First-principles data

amorphous In-Ga-Zn oxide (In:Ga:Zn = 1:4:1), Ga atom (bonded to 4 O; 3.48 Å from the defect) at an O vacancy holding one H (charge +1; as H on metal; the missing O was bonded to 3 Ga; nearest metals Ga at 1.7 Å, Ga at 1.9 Å, Ga at 2.4 Å, Ga at 3.6 Å and Ga at 3.8 Å)
functional: r²SCAN
remark: such values missed their lab check; a learned potential made the glass
quadrupole interaction constant C_Q of the ⁷¹Ga nucleus: -16.5 MHz
EFG asymmetry parameter η: 0.35

ordered In₀.₂₅Al₀.₇₅As (space group No. 215), La_{In}, ordered phase of the alloy
functional: HSE
only stable charge state: 0.00 e

an extra Pd atom in hydrogenated amorphous silicon carbonitride (SiCN:H) with 39% H, charge 0, mean over cells
functional: r²SCAN
remark: the glass is a bond-switching model
atoms-in-molecules charge of Pd at the migration TS: -0.06 e
net spin moment at the transition state of migration: 0.0 Bohr magnetons
shortest interatomic distance to Pd at the migration transition state: 1.77 angstrom
strain energy of the amorphous host at the migration saddle point: 0.71 eV

borosilicate glass with four B to 15 Si (modelled as Si30B8O72), one NH3 molecule
functional: r2SCAN+rVV10
remark: not checked against measurements; the glass is a bond-switching model; in some cells a lower path may be missing
median permeation activation energy EP (5 cells, maximum along the most favorable pathway through the glass, measured from the free gas): 0.54 eV
ZPE-corrected permeation barrier (highest point on the lowest-barrier path through the glass, relative to the free gas, median of 5 cells): 0.67 eV
median diffusion barrier over 5 cells (highest point on the lowest-barrier path through the glass, relative to the lowest-energy site): 1.60 eV
activation energy for diffusion with ZPE correction (peak of the most favourable route through the glass, measured from the lowest-energy site, median across 5 cells): 1.54 eV

MgO (space group Fm-3m), Ga on Mg's site next to N on O's site, charge -1, spin 1/2, about C4v symmetry, nucleus: Ga with 1 N at 1.90 Å and 4 O at 2.22 Å, part of the defect and with the most spin
functional: DD-PBE0 on HSE06 geometries
remark: this charge is never the stable one; the isotropic part lacks core polarization
⁶⁹Ga isotropic hyperfine coupling: 6527 MHz
⁶⁹Ga anisotropic hyperfine parameter b (A∥ = a + 2b): 52.0 MHz

WO₃ with an amorphous structure, one He atom, bottleneck of one cell, d(center–nearest atom) = 4.13 Å in the unperturbed host, guest–host d_min = 4.14 Å for He···O
functional: PBE0-D3(BJ) on r2SCAN+rVV10 geometries
remark: not checked against measurements; a learned potential made the glass; its cells are open ones, with large voids; the barrier is only a lower bound for its path; a lower path may be missing; the top is approximate, as no saddle converged
permeation energy barrier ΔE_perm (top of the easiest pathway through the glass, with the free gas as zero): -0.01 eV
activation energy for diffusion, from the most stable site to the top of the easiest path through the glass: 0.03 eV

gaseous CdMe2, name: dimethylcadmium
functional: G0W0@ωB97X-D3(BJ)//ωB97X-D3(BJ)
remark: not checked against measurements
ionization energy of occupied level 2, counted from the highest, degenerate levels grouped: 10.7 eV
ionization energy of occupied level 3, counted from the highest, degenerate levels grouped: 13.3 eV
ionization energy of occupied level 4, counted from the highest, degenerate levels grouped: 13.6 eV
ionization energy of occupied level 5, counted from the highest, degenerate levels grouped: 17.4 eV
ionization energy of occupied level 6, counted from the highest, degenerate levels grouped: 17.6 eV
ionization energy of occupied level 7, counted from the highest, degenerate levels grouped: 21.6 eV

amorphous Hf2Si2O5N2, reaction Si-N + H2 → Si-H + H-N of one molecule with one Si-N bond, at one 1.68 Å bond picked for a low transition state, with the attacked Si bonded to 2 O and 2 N, and the leaving N to 2 Si and 1 Hf at angles of 121° and 128° to the bond
functional: rev-vdW-DF2 on r2SCAN+rVV10 geometries
remark: barely checked against measurements; a learned potential made the glass; other bonds change too; probably about 0.2 eV too low, to judge by coupled cluster on molecules; the search is unsure in glasses with a metal; the attacked bond doesn't fully break
energy of the activated complex relative to the free gas and the bare glass: 1.53 eV

C (space group No. 227), B_{C}–O_{C} pair, charge -2, spin 1/2, about C1 symmetry, nucleus: C with 4 C at 1.53 to 1.55 Å, 2.33 Å from the atom with the most spin, the lower in isotropic coupling's size of 2 such
functional: HSE
principal ¹³C hyperfine coupling constant of smallest magnitude: 37.9 MHz
¹³C hyperfine tensor eigenvalue with the second-largest absolute value: 38.3 MHz
largest-magnitude principal value of the ¹³C hyperfine tensor: 48.3 MHz
core-polarization correction to the ¹³C Fermi-contact hyperfine coupling: -2.57 MHz

transition state for diffusion of C into the Si-terminated MnP-type RhSi(011) surface, lattice parameters b < a < c, 1.3 C atoms per nm², between the most stable sites in the 0–2.15 Å and 2.15–4.3 Å depth ranges
functional: rev-vdW-DF2
smaller of the two carbon normal-mode frequencies transverse to the reaction path with the host immobilized: 372 cm^-1
C vibrational frequency (higher of two transverse modes, frozen lattice): 479 cm^-1

solid Pd(C10H5F7NO)2 (C10H5F7NO has SMILES [O-]C(=Cc1ccccn1)C(F)(F)C(F)(F)C(F)(F)F), crystalline molecular solid, P21/c symmetry, primitive-cell Z = 2
functional: r2SCAN+rVV10//rev-vdW-DF2
remark: the same calculation in rev-vdW-DF2 missed its lab check on differences between like compounds; melting and decomposition are ignored; a very soft mode may overstate the entropy and pressure
common logarithm of the equilibrium vapor pressure in Pa at 25 °C: -13.0
common logarithm of the equilibrium vapor pressure in Pa at 175 °C: -2.4
common logarithm of the equilibrium vapor pressure in Pa at 225 °C: -0.3
common logarithm of the equilibrium vapor pressure in Pa at 275 °C: 1.4
T_sub at a vapor pressure of 1 Torr: 572 K

initially bare Al(110), then modified (added Br: 1.1 per nm²), recoil ejection of Br from the surface, kick along the outward normal to the Br atom, which has 1 Br-Al bond to the surface and is outermost, 0.90 nm² cell at 0 K
functional: r²SCAN
initial length of the Br–Al bond to the surface: 2.32 angstrom
Bader effective charge of the struck bromine atom before momentum transfer: -0.79 e
mean partial charge from Bader analysis on the aluminum attached to it before momentum transfer: 0.64 e

α-Al₂O₃(0001) with mixed termination after chlorination, 5.1 terminal Cl and 5.1 bridging OH per square nanometre, surface O atom (bonded to 3 Al, and to Si of the adsorbate; 2.7 Å below the adsorbate-free surface's top heavy atom; one of 3 alike) beside the adsorbed product of the step O-H* + SiH3(NiPr2) → O-SiH3* + HNiPr2, adsorbed at a surface density of 0.73 × 10¹⁴ per cm²
functional: PBEsol ΔSCF on r2SCAN+rVV10 geometries
remark: its lab check passed, but had no case like this; the product may have lower forms
O 1s binding energy (referenced to the vacuum level of the adsorbate-free surface, calibrated to one measured line): 538.62 eV
O 1s CLS relative to the substrate component: 0.58 eV

reaction of In(CH₃)₃ with CH₃CH₂OH to form In(CH₃CH₂O)(CH₃)₂ and CH₄ in the gas phase
functional: transition-state theory with Eckart tunneling on r2SCAN-D4//ωB97X-D3(BJ)
remark: the same calculation in ωB97M-V missed its lab check on rates
log10 rate constant (cm3 molecule-1 s-1, 100 °C, high-P limit): -16.6
log10 rate constant (cm3 molecule-1 s-1, 200 °C, high-P limit): -16.3
log10 rate constant (cm3 molecule-1 s-1, 300 °C, high-P limit): -16.1
log10 rate constant (cm3 molecule-1 s-1, 400 °C, high-P limit): -15.9

Mo(110) slab with a p(2×1) array of O adatoms in threefold-coordinated hollows (½ monolayer), surface O atom (bonded to 3 Mo, and to W of the adsorbate; level with the adsorbate-free surface's top heavy atom; one of 2 alike) beside reacted WCl5 (split into Cl4W (on Mo and O) and Cl (on Mo)), adsorbed at a surface density of 0.89 × 10¹⁴ per cm²
functional: PBEsol ΔSCF on r2SCAN+rVV10 geometries
remark: its lab check passed, but had no case like this; other products may be lower
O 1s binding energy (referenced to the Fermi level, calibrated to one measured line): 531.19 eV

hydroxylated monoclinic HfO2(-111), with 2.3 terminal OH and 2.3 bridging OH per nm², reaction O-H* + O-Sn(NMe2)3* → (O)2Sn(NMe2)2* + HNMe2 (later ligand exchange; following O-H* + Sn(NMe2)4 → O-Sn(NMe2)3* + HNMe2; the grafted Sn is bonded to two O of the surface), 1.31 nm² cell
functional: RPBE//r2SCAN+rVV10
remark: r2SCAN+rVV10 missed its lab check on barriers
reaction barrier: 1.14 eV
Eb,rev referenced to the adsorbed products: 0.74 eV

amorphous In-Zn-O with In:Zn = 1:3, O atom (bonded to 1 In and 3 Zn; to 1 In and 2 Zn without the defect; 2.77 Å from the defect) at an O vacancy holding one H (charge +1; as H on metal; the missing O was bonded to 1 In and 3 Zn; nearest metals Zn at 1.8 Å, Zn at 2.0 Å, In at 2.4 Å, Zn at 2.5 Å and Zn at 3.0 Å)
functional: r²SCAN
remark: not checked against measurements; a learned potential made the glass; without the cell's charged background, about 0.2 eV higher per unit of positive charge; with the core hole its sign may differ
initial-state oxygen 1s core-electron binding energy minus its mean value in the film without defects: -0.33 eV
ΔEB(O 1s, initial state) with respect to the same site in the defect-free cell: 0.28 eV

β-Ga2O3 (space group C2/m), C on O's site next to Ca on Ga's site, charge 0, spin 1/2, on the O site with 3 Ga at a mean 1.91 Å and the Ga site with 6 O at a mean 2.00 Å, about C1 symmetry, nucleus: O with 1 C at 1.42 Å and 2 Ga at 1.91 to 2.18 Å, 1.42 Å from the atom with the most spin
functional: r2SCAN on HSE06 geometries
nuclear quadrupole coupling constant of ¹⁷O: -7.49 MHz
integrated spin magnetization in the atom's Voronoi volume: 0.130 electrons

amorphous oxide with a metal composition of In:Ga:Zn = 1:3:6, Zn atom (bonded to 4 O; 3.44 Å from the defect) at an O vacancy holding one H (charge +1; as H on metal; the missing O was bonded to 1 Ga and 3 Zn; nearest metals Ga at 1.7 Å, Zn at 2.0 Å, Zn at 2.1 Å, Zn at 2.6 Å and Zn at 3.4 Å)
functional: HSE06 on r2SCAN geometries
remark: such values missed their lab check; a learned potential made the glass
⁶⁷Zn quadrupolar coupling constant C_Q: 18.0 MHz

amorphous In-Ga-O with In:Ga = 2:1, O atom (bonded to 2 In and 2 Ga; 2.52 Å from the defect) at interstitial H (charge -1; as H on metal; nearest metals Ga at 1.7 Å, In at 1.9 Å, In at 2.9 Å, In at 3.2 Å and Ga at 3.6 Å)
functional: r²SCAN
remark: not checked against measurements; a learned potential made the glass; usually not the lowest form at this charge; without the cell's charged background, about 0.2 eV higher per unit of positive charge; with the core hole its sign may differ
initial-state oxygen 1s core-electron binding energy minus its mean value in the film without defects: 0.55 eV
ΔEB(O 1s, initial state) with respect to the same site in the defect-free cell: 0.07 eV

baddeleyite (ZrO₂), W_{Zr}, charge 0, spin 1, about C1 symmetry, nucleus: O with 1 W at 2.12 Å and 3 Zr at 2.15 to 2.26 Å, 2.12 Å from the atom with the most spin
functional: HSE
¹⁷O principal hyperfine coupling constant (smallest in magnitude): 0.52 MHz
¹⁷O principal hyperfine coupling constant (middle by magnitude): 4.38 MHz
¹⁷O principal hyperfine coupling constant (largest in magnitude): -5.72 MHz
core-polarization contribution to the ¹⁷O isotropic hyperfine coupling constant: 1.38 MHz

gaseous H2Se, name: hydrogen selenide
functional: binary-encounter-Bethe (BEB) theory on G0W0 levels//ωB97X-D3(BJ)
remark: this method missed its lab check
σ_max (total electron-impact ionization): 5.34 Å²

reaction Ta((CH3)3CN)(N(CH3)2)3(NH2)* + H* → Ta((CH3)3CN)(N(CH3)2)2(NH2)* + HN(CH3)2* on N-terminated ε-TaN(10-11)
functional: optB88-vdW//rev-vdW-DF2
remark: the same calculation in rev-vdW-DF2 missed its lab check; only an estimate, as no saddle converged; further bonds break past the saddle
reaction barrier referenced to the separately adsorbed reactants: 1.99 eV

clean (111) surface of bixbyite Sc₂O₃, reaction Sc(CH3COO)3* + 3 H* (on O) → Sc vacancy holding 3 H + Sc(CH3COO)3(g) at a top Sc atom (originally bonded to 5 O), A = 1.67 nm² per surface cell
functional: r2SCAN+rVV10
remark: not checked against measurements; a state may be metastable
energy required for desorption of the etch product: 5.72 eV

zinc-blende CdTe, Os_{Cd}, charge +2, atom: Te with 1 Os at 2.55 Å and 3 Cd at 2.99 Å, 2.6 Å from the defect
functional: r²SCAN
ground-state q_Bader(Te): -0.31 e
Bader charge difference Δq of Te (defective minus pristine crystal): 0.29 e

Ge(111), with one Cl on each top Ge atom, band of the Ge-Cl stretch of Cl bonded to Ge (9 modes per cell), 1.2 nm² cell
functional: GGA-PBEsol
intensity-weighted harmonic frequency ΣI_iω_i/ΣI_i: 425 cm^-1

a bilayer of GaSe-type Ga2SeTe (Se-Ga-Ga-Te from the bottom) in AbbA CaaC stacking, sites lettered from the bottom, anions in capitals
functional: rev-vdW-DF2
remark: not checked against measurements
valence-band maximum (VBM) vs. vacuum above the slab: -4.969 eV
conduction band minimum relative to the top vacuum level: -4.163 eV

an extra Pt atom in amorphous Si2N2O, mean over cells' lowest sites
functional: PBEsol on r2SCAN geometries
remark: not checked against measurements; a learned potential made the glass; the guest binds to a flaw of the glass in some cells; charge or spin leaves the guest in some cells; inside a band
(3+/2+) thermodynamic transition level above the valence band edge: -1.61 eV

the aqueous cleavage of the Si-H bond of SiH(OH)2-H by HF2⁻, 3 further explicit waters, etchant at 1 mol/L, associative path
functional: LC-ωPBE-D3(BJ)/SMD//B3LYP-D4
remark: this method missed its lab check
G_rel of the reactant complex (RC) at 25 °C, with the infinitely separated reactants set to zero: 11.8 kJ mol⁻¹
relative Gibbs energy of TS1 (Si-F formation, 25 °C, separated reactants taken as zero): 44.8 kJ mol⁻¹
relative Gibbs energy of the intermediate adduct (25 °C, separated reactants taken as zero): 26.8 kJ mol⁻¹
Gibbs free energy of TS2 (Si–H bond cleavage with H transfer) relative to the separated reactants at 25 °C: 60.8 kJ mol⁻¹
product-complex free energy at 25 °C, referenced to the free reactants: -80.3 kJ mol⁻¹

NiSi (space group Pnma), randomly placed Ru atoms on Ni sites, 12.0 per 100 lattice sites, or 24% of the Ni sites
functional: GGA-PBEsol
remark: a cell changed shape, which a film might not allow
shortest Ru–Ru distance: 2.80 angstrom
closest Ru···Ni contact: 2.71 angstrom
closest Ru···Si contact: 2.28 angstrom
shortest Ni–Ni distance: 2.61 angstrom
closest Ni···Si contact: 2.21 angstrom
shortest Si–Si distance: 2.55 angstrom

ZnSe (space group F-43m), interstitial Cu at the Zn core of the 30° Shockley partial, Burgers vector 1/6⟨112⟩, line along ⟨110⟩, glide plane (111), core structure: glide set, unreconstructed, one defect per 16.0 Å of line
functional: HSE06 on r2SCAN geometries
remark: not checked against measurements; includes the potential of a charged line, which depends on the cell
core-site defect level (+1/-1) above bulk Ev: 1.57 eV

Hf diffusion along the coincidence interface of Cu(111) with N-terminated TiN(111), matched at 4:3 surface cells, rotated by 30°, TiN strained by -2.4% and -2.4%
functional: r²SCAN
remark: this method missed its lab check; an idealized interface; may depend on the cell's width
activation energy in the easiest direction minus the bulk value: 2.16 eV
activation energy in the easiest direction minus the bulk value, plus the segregation energy: -0.64 eV